{"formula": "V_O with added N near the a-Al2O3/a-InGaZn4O7 interface", "case": "6.4 Å into the amorphous InGaZn4O7 from interface 1", "xc": "HISS", "remark": "one site in one model; not checked against measurements", "N binding energy at fixed charge state q = 0 (free-atom reference, positive = bound) [eV]": 3.25, "binding energy of N relative to a free N atom (positive if bound), Fermi level at the CBM of amorphous InGaZn4O7 [eV]": 5.24}
{"formula": "V_O with added N near the a-Al2O3/a-InGaZnO4 interface", "case": "1.4 Å into the amorphous Al2O3 from interface 2", "xc": "HISS", "remark": "one site in one model; not checked against measurements", "N binding energy at fixed charge state q = +1 (free-atom reference, positive = bound) [eV]": 4.00, "N binding energy at fixed charge state q = 0 (free-atom reference, positive = bound) [eV]": 6.26}
{"formula": "V_O + N near the interface of a-SiO2 on a-InGaZnO4 (model 2)", "case": "5.7 Å into the amorphous SiO2 from interface 1", "xc": "HISS", "remark": "one site in one model; not checked against measurements", "N binding energy at fixed charge state q = +1 (free-atom reference, positive = bound) [eV]": 4.45, "N binding energy at fixed charge state q = 0 (free-atom reference, positive = bound) [eV]": 4.57, "binding energy of N relative to a free N atom (positive if bound), Fermi level at the VBM of amorphous InGaZnO4 [eV]": 1.09, "detachment energy of nitrogen as a free atom when the Fermi level lies at midgap of amorphous InGaZnO4 [eV]": 3.92, "binding energy of N relative to a free N atom (positive if bound), Fermi level at the CBM of amorphous InGaZnO4 [eV]": 5.01}